Simulation summary

ordered In0.5Ga0.5Se0.5Te0.5 (R3m, rhombohedral) by SevenNet-0+D3(BJ) (machine-learned potential) => shear modulus (Hill average) 7.79 GPa, Young's modulus (Hill average) 20.77 GPa, elastic constant C11 42.04 GPa, elastic constant C12 18.88 GPa, elastic constant C13 11.79 GPa, elastic constant C33 26.09 GPa